Within transition-state theory on rev-vdW-DF2//r2SCAN+rVV10, the reaction Hf(NMe2)4 → C8H23HfN4* + H* (by C-H scission; Hf(NMe2)4 = tetrakis(dimethylamido)hafnium) at a full inhibitor layer of butanethiol (bound by BuSH → C4H9S* + H*; 5.1 per nm²) on pristine C54-TiSi2(001) (1.57 nm² supercell, gas pressure 10 Pa) (remark: not checked against measurements; a higher saddle may lie on the way; an unconfirmed saddle; the slab has a lower form; with estimated vibrations) is found to have a Arrhenius activation energy of the reaction from the adsorbed state (250 °C) of 3.35 eV, a log10 of the rate constant of the reaction from the adsorbed state in s⁻¹ (250 °C) of -24.1 and a log10 of the reaction probability per collision (250 °C) of -39.7.

MoCl5 adsorbed on a full inhibitor layer of bis(dimethylamino)dimethylsilane (bound by SiMe2(NMe2)2 → SiC6H17N2* + ½ H2; 0.7 per nm²) on Co(0001) (clean surface) (A = 1.47 nm² per cell) was studied in transition-state theory on rev-vdW-DF2//r2SCAN+rVV10 (remark: not checked against measurements; its electronic state is in doubt; the inhibitors move aside, over an unknown barrier; with estimated vibrations), where its Arrhenius activation energy of molecular desorption (400 °C) equals 3.98 eV, its log10 of the rate constant of molecular desorption in s⁻¹ (250 °C) equals -20.5, its log10 of the rate constant of molecular desorption in s⁻¹ (400 °C) equals -11.9 and its log10 of the rate constant of molecular desorption in s⁻¹ (550 °C) equals -6.5.

A Zn atom (bonded to 4 O and 1 H; to 5 O without the defect; 1.74 Å from the defect) at an O vacancy holding one H (charge -1; as H on metal; the missing O was bonded to 1 In, 1 Ga and 2 Zn; nearest metals Zn at 1.7 Å, Ga at 2.0 Å, Zn at 2.3 Å, In at 2.5 Å and Zn at 3.2 Å) in amorphous InGaZnO4 of low density (4.75 g/cm³) was studied in HSE06 on r2SCAN geometries (remark: such values missed their lab check; a learned potential made the glass; it may ionize in a larger cell; metals trap two of the electrons, and in HSE06 such forms are almost never as stable as charge +1), where its quadrupole coupling C_Q of ⁶⁷Zn equals 13.7 MHz.

Al-doped polar orthorhombic HfO2 (Pca2₁) with Al on 6.25% of cation sites and charge-compensating vacancies on 1.56% of O sites ((001) thin film, in-plane biaxial strain +2%, one Hf30Al2O63 quasirandom supercell, homogeneous ferroelectric switching with the path passing through the tetragonal polymorph) was studied in HSE06 on r2SCAN+rVV10 geometries (remark: not checked against measurements; the path passes a structure below both polar states; the tetragonal structure is no minimum here, so the path may pass by others), where its switching barrier equals 28.8 meV per formula unit.

Within DFT-LDA, monoclinic (P21/c) HfO2 with Al on 12.5% of the cation sites and compensating vacancies on 3.12% of the O sites (clamped to the polar phase's (111) plane at +2% biaxial strain, in its own lowest orientation, one quasi-random Hf28Al4O62 cell) (remark: not checked against measurements; the monoclinic phase is strongly distorted) is found to have a mean static permittivity (at fixed strain) of 25.5, a static permittivity normal to the film (at fixed strain, with its long axis at about 55° to the film's normal, its twofold axis at about 55° to the film's normal and the normal within its acute angle) of 18.7, a mean optical permittivity of 4.71, a lowest principal static permittivity (at fixed strain) of 16.2, a middle principal static permittivity (at fixed strain) of 21.8 and a highest principal static permittivity (at fixed strain) of 38.5.

A random distribution of interstitial hydrogen in Ni-Al compound NiAl (space group Pm-3m, No. 221) (mean over directions with stationary atoms, 6.1 defects for every 100 sites of the host lattice) was studied in r2SCAN + Kubo-Greenwood on PBEsol geometries (remark: not checked against measurements), where its residual resistivity equals 8.2 μΩ cm and its residual resistivity per defect concentration equals 1.3 μΩ cm per % of sites.

The reaction Ru(C6H6)(chd) → Ru(C6H6)* + chd (Ru(C6H6)(chd) = (benzene)(1,3-cyclohexadiene)ruthenium) at a full inhibitor layer of acetylacetone (enol) (bound by Hacac + NH2* → C5H7O2* + NH3; 3.4 per nm²), less one molecule per cell, on amorphous Si3N4 film surface with NH2 and NH site densities of 4.3 and 4.3 nm⁻², respectively (A = 1.16 nm² per cell) was studied in HSE06-D3(BJ)//r2SCAN+rVV10 (remark: not checked against measurements; from a constrained structure, not a true saddle; its edge-sharing tetrahedra may be unusually reactive; one patch of a glass that a learned potential made; the slab has a lower form; the true top may be higher), where its transition-state energy (relative to the separated reactants) equals 2.96 eV, its activation barrier (from the adsorbed state) equals 3.60 eV and its shift of the transition-state energy by the inhibitor (inhibited less uninhibited surface, each at its best site) equals 1.29 eV.

H-terminated Si(111) (one H per top Si atom) with 2.6 H per nm² replaced by Br (surface area of 1.15 nm² per cell) was studied in r2SCAN+rVV10, where its number of broken back bonds in the cell equals 0.0.

Ti(NH3)Cl(ads) → Ti(NH2)Cl(ads) + H(ads) on TiN(100) with mixed N/Ti termination was studied in optB88-vdW//rev-vdW-DF2 (remark: the same calculation in rev-vdW-DF2 missed its lab check), where its activation barrier from the adsorbed reactant equals 0.44 eV.

Mg/Ta co-substituted wurtzite GaN with cation-site fractions of 33.3% Mg and 16.7% Ta (cell and ions relaxed to zero stress, one Ga24Mg16Ta8N48 SQS cell, single ferroelectric domain) was studied in DFT (PBEsol) (remark: not checked against measurements), where its piezoelectric constant e33 equals 1.77 C/m², its piezoelectric constant e31 equals -0.43 C/m², its piezoelectric constant e15 equals -0.21 C/m² and its piezoelectric constant e31,f of a clamped film equals -1.34 C/m².

the gas-phase protolysis Rh(cod)Cp + N2H4 → Rh(NH2NH)(cod) + CpH (cod: 1,5-cyclooctadiene) was studied in ωB97X-D3(BJ), where its activation entropy at 298 K and 1 bar (from separated reactants, singlet path) equals -177.3 J/(mol K) and its zero-point contribution to the activation enthalpy (from separated reactants, singlet path) equals -6.8 kJ/mol.

Within rev-vdW-DF2, POF3 adsorbed on Rh(111) (remark: this method missed its lab check on binding energies; some starts fell apart, so it may be short-lived) is found to have a harmonic free energy of adsorption at 10 Pa (200 °C) of 0.76 eV, a harmonic free energy of adsorption at 10 Pa (300 °C) of 1.01 eV and a harmonic free energy of adsorption at 10 Pa (400 °C) of 1.26 eV.

Within transition-state theory on rev-vdW-DF2//r2SCAN+rVV10, the reaction C5H13O2Si* + H2 → C5H14O2Si + H* at a full inhibitor layer of trimethoxy(propyl)silane (bound by Si(nPr)(OMe)3 + H* → SiC5H13O2* + CH4O; 2.8 per nm²) on amorphous SiO2 film surface with an areal OH density of 4.1/nm² (1.45 nm² supercell, gas pressure 10 Pa) (remark: r2SCAN+rVV10 missed its lab check on layers' densities and losses; one patch of a glass that a learned potential made; the loss may only thin the layer; the slab has a lower form) is found to have a log10 of the net rate per site in s⁻¹, ignoring competing reactions (150 °C) of -28.4, a log10 of the net rate per site in s⁻¹, ignoring competing reactions (250 °C) of -22.6, a log10 of the net rate per site in s⁻¹, ignoring competing reactions (350 °C) of -18.6 and a log10 of the net rate per site in s⁻¹, ignoring competing reactions (450 °C) of -15.8.

the reaction Ta(NH2)Cl3* + H* → Ta(NH2)Cl2* + HCl* on N-terminated ε-TaN(10-11) was studied in harmonic transition-state theory on optB88-vdW//rev-vdW-DF2 (remark: the same calculation in rev-vdW-DF2 missed its lab check on barriers; the saddle is mainly another motion than the bond's breaking; a reactant or product has no intact minimum), where its log10 of the forward rate constant in s⁻¹ (200 °C, per site at unit coverages) equals -19.8, its log10 of the forward rate constant in s⁻¹ (300 °C, per site at unit coverages) equals -14.1 and its log10 of the forward rate constant in s⁻¹ (400 °C, per site at unit coverages) equals -10.1.

Within DFT-LDA, wurtzite GaN with B on 8.33% of the cation sites ((0001) film at +1% biaxial strain, one quasi-random Ga44B4N48 cell) (remark: the same calculation in r2SCAN+rVV10 missed its lab check) is found to have an optical permittivity perpendicular to c of 5.72 and an optical permittivity along c of 5.82.

the gas-phase reaction Al(CH3CH(CH2)CH3)2(EtCp) → Al(CH3CH(CH2)CH3)2 + EtCp was studied in r2SCAN+rVV10//PBE0-D3(BJ) (remark: not checked against measurements), where its reaction enthalpy at 298 K equals 317.4 kJ/mol.

the aqueous half-reaction [WO(OH)3(H2O)2] + e⁻ ⇌ [W(OH)5(H2O)]⁻ was studied in r2SCAN-D4/SMD//B3LYP-D4 with no outer waters and a literature proton hydration energy (remark: the same calculation in ωB97M-V/SMD missed its lab check; the method's mean absolute error on like measurements is 0.26 V), where its standard reduction potential vs SHE equals -1.71 V.

The reaction Cl(g) → Cl(surface) on AlN(10-10) + 13.0 Cl/nm² (adsorbed on the bare surface) (surface area of 0.93 nm² per cell) was studied in rev-vdW-DF2//r2SCAN+rVV10 (remark: not checked against measurements; a rebuilt layer, which a real surface needn't reach), where its mean reaction energy (from zero up to this coverage) equals -2.59 eV.

Within PBEsol on r2SCAN+rVV10 geometries, the 180° domain wall parallel to (10-10) in Ga0.500Sc0.500N (wurtzite, P6_3mc) (IDB*-type inversion domain wall (zigzag), one random occupation of a 216-site cell) (remark: not checked against measurements) is found to have a wall energy of 158 mJ/m² and a mean barrier for the wall to move one step, held flat of 152 mJ/m².

Within r2SCAN molecular dynamics, the recoil ejection of Cl from the surface of clean Ru(0001) + 5.3 Cl/nm² (outermost Cl atom with 3 Cl-Ru bonds to the surface, 4.096 eV recoil along the outward surface normal, 0.76 nm² cell, 0 K, single trajectory) is found to have a rise of the Cl (at 12.92 fs) of 0.59 Å, a rise of the Cl (at 24.19 fs) of 1.03 Å, a rise of the Cl (at 40.5 fs) of 1.56 Å, a rise of the Cl (at 57.36 fs) of 2.00 Å and a rise of the Cl (at 82.33 fs) of 2.53 Å.

An O atom (bonded to H and C, and to W of the surface; donating an H bond to O) of intact adsorbed acetylacetone (enol) on bare W(110) (coverage 0.88 per nm²) was studied in PBEsol ΔSCF on r2SCAN+rVV10 geometries (remark: its lab check passed, but had no case like this), where its core-level O 1s binding energy (from the Fermi level, calibrated to one measured line) equals 532.91 eV.

The reaction [C2H3O2]* + Mo(MeCp)(CO)2(NO) → [C2H3O2]Mo(MeCp)(CO)(NO)* + CO (Mo(MeCp)(CO)2(NO) = dicarbonyl(methylcyclopentadienyl)(nitrosyl)molybdenum) at a full inhibitor layer of acetic acid (bound by AcOH + OH* → C2H3O2* + H2O; 5.4 per nm²), less one molecule per cell, on amorphous Al2O3 film surface with an areal OH density of 7.2/nm² (A = 1.11 nm² per cell) was studied in r2SCAN+rVV10 (remark: an unconfirmed saddle; one patch of a glass that a learned potential made; the reference layer relaxed to a lower form; the slab has a lower form), where its reacting Mo-O distance at the transition state equals 2.44 Å and its reacting Mo-C distance at the transition state equals 2.46 Å.

Within rev-vdW-DF2, the reaction Co(tmeda)* → Co(CH3N(CH2)CH2CH2N(CH3)CH3)* + H* on Si-terminated CoSi2(111) (tmeda: tetramethylethylenediamine) (remark: this method missed its lab check) is found to have an activation barrier from the adsorbed reactant of 1.20 eV.

Zn-doped zincblende AlN (12.5% cation substitution) with charge-compensating vacancies on 4.17% of the N sites (0 GPa, Al42Zn6N46 quasirandom supercell, single configuration) was studied in DFT-LDA (remark: not checked against measurements), where its energy relative to the wurtzite phase equals 66.3 meV per formula unit.

polar orthorhombic (Pca21) Hf0.5Zr0.5O2 with La on 6.25% of the cation sites and Ta on 6.25% of the cation sites (stress-free, one quasi-random Hf14Zr14La2Ta2O64 cell, uniform polarization reversal through the tetragonal structure) was studied in DFT (PBEsol) (remark: the same calculation in r2SCAN+rVV10 missed its lab check; real films switch at far lower fields), where its intrinsic coercive field from the path's steepest slope (forward) equals 10.3 MV/cm and its intrinsic coercive field from the path's steepest slope (backward) equals 12.2 MV/cm.

Within CCSD(T)//ωB97X-D3(BJ), the ionizing collision of an electron with a free IrO2Cl molecule producing IrO2 + Cl⁺ + 2e (remark: not checked against measurements; some of this molecule's thresholds have a large triples correction) is found to have a thermochemical threshold energy at 0 K of 16.33 eV.

an isolated pair of neutral Li and Mg atoms (lowest electronic state found, positive if the Mg end is positive) was studied in scalar-relativistic r2SCAN, where its dipole moment (0.05 Å apart) equals 0.17 D, its dipole moment (0.07 Å apart) equals 0.42 D, its dipole moment (0.1 Å apart) equals 0.37 D, its dipole moment (0.125 Å apart) equals 0.10 D, its dipole moment (0.15 Å apart) equals -0.13 D and its dipole moment (0.2 Å apart) equals -0.39 D.

Within LAK on r2SCAN geometries, an O atom (bonded to 2 In and 1 Zn; 3.79 Å from the defect) at an O vacancy holding one H (charge +1; as H on metal; the missing O was bonded to 4 In; nearest metals In at 2.1 Å, In at 2.2 Å, In at 2.8 Å, Zn at 3.2 Å and In at 3.2 Å) in amorphous In-Zn-O with In:Zn = 1:1 (remark: such values missed their lab check; a learned potential made the glass; includes a lasting rearrangement of the glass) is found to have a quadrupole coupling C_Q of ¹⁷O of 3.01 MHz.

An In atom (bonded to 5 O at 2.12 to 2.18 Å) in amorphous In2O3 (defect-free, quenched sample 1) was studied in LAK on r2SCAN geometries (remark: such values missed their lab check, which had only other elements; a learned potential made the glass; the sign means little, as η is near 1), where its quadrupole coupling C_Q of ¹¹⁵In equals 144 MHz.

Within HSE06//r2SCAN+rVV10, the reaction OH(surface) + 1/2 Cl2(g) → Cl(surface) + 1/2 O2(g) + 1/2 H2(g) on hydroxylated bixbyite Y2O3(111), with 3.1 bridging OH per nm², after replacing 0.5 OH per nm² by Cl (1.94 nm² cell) (remark: not checked against measurements) is found to have a mean reaction energy (from zero up to this coverage) of 0.53 eV.

an antiparallel-stacked SnSe2 bilayer in the AbC AcB configuration (stacking listed bottom to top, anions in uppercase, symmetric dual-gate doping, electronic temperature 300 K, fixed atomic positions) was studied in rev-vdW-DF2 with spin-orbit coupling (remark: not checked against measurements), where its share of the carriers on layer 1 from the bottom with 3×10¹³ holes per cm² equals 0.56, its share of the carriers on layer 2 from the bottom with 3×10¹³ holes per cm² equals 0.44, its share of the carriers on layer 1 from the bottom with 1×10¹³ holes per cm² equals 0.59, its share of the carriers on layer 2 from the bottom with 1×10¹³ holes per cm² equals 0.41, its share of the carriers on layer 1 from the bottom with 0.3×10¹³ holes per cm² equals 0.61 and its share of the carriers on layer 2 from the bottom with 0.3×10¹³ holes per cm² equals 0.39.

the surface reaction SiI3N(C(CH3)(NCH(CH3)2))(CH(CH3)2)(ads) → SiI2N(C(CH3)(NCH(CH3)2))(CH(CH3)2)(ads) + I(ads) on CoSi(100) with Co/Si termination was studied in rev-vdW-DF2 (remark: not checked against measurements; an adsorbate has partly split; a lower, chelated state may have been missed), where its reaction energy (each species adsorbed separately) equals -1.07 eV.